compound	system	theory	remark	298 K reaction enthalpy [eV]
reaction Rh(CH2CHCH2)(CO)2(g) + 1/2 NH3(g) → Rh(s) + 5/6 CH3CHCH2(g) + 1/2 HCN(g) + 2 CO(g) + 1/2 H2(g)	-	ωB97M-V with measured sublimation enthalpies	this method missed its lab check	0.49
reaction RuOF4(g) + 2 CH3CH2OH(g) → Ru(s) + 2 CH3CHO(g) + 1/2 O2(g) + 4 HF(g)	-	CCSD(T) with measured sublimation enthalpies	-	-2.47
the reaction Ir(acac)(CO)2(g) + 27/2 H2O2(g) → Ir(s) + 7 CO2(g) + 17 H2O(g)	acac: acetylacetonate	CCSD(T) with measured sublimation enthalpies	-	-45.19
MoF6(g) + 3 CH3CH2OH(g) → Mo(s) + 3 CH3CHO(g) + 6 HF(g)	-	CCSD(T) with measured sublimation enthalpies	-	1.16